Calculations on Y<sub>2</sub>ScInN<sub>4</sub> (C2/m) with PBE yield an effective mass of electrons of 0.34 m0. With PBEsol, we obtain for Sr<sub>4</sub>Te<sub>3</sub>S (Pm-3m) an effective mass of electrons of 0.34 m0. With rev-vdW-DF2, we obtain for Sn<sub>2</sub>S<sub>3</sub>Se (Cm) (remark: doubtful) an effective mass of electrons of 0.38 m0. Calculations on Cs<sub>5</sub>AgS<sub>3</sub> (P-62m) with PBEsol yield an effective mass of electrons of 0.35 m0. Calculations on PbBi2Se4 (R-3m) with r²SCAN+rVV10 yield an effective mass of electrons of 0.15 m0. Calculations on VCoSi (F-43m) with PBEsol yield an effective mass of electrons of 0.35 m0. Calculations on SnSiS<sub>2</sub>Se<sub>2</sub> (C2) with GLLB-SC (remark: doubtful) yield an effective mass of electrons of 0.75 m0. With LDA, we obtain for a freestanding sheet of InGaS<sub>2</sub> (R3m) (4 layers) an effective mass of electrons of 0.19 m0.